Calculated properties

## 1T-hafnium disulfide (No. 164), Er_Hf
HSE06 hybrid DFT results
minimum Er–S interatomic distance in charge state -1: 2.66 angstrom
off-center displacement of Er (charge state -1): 0.00 angstrom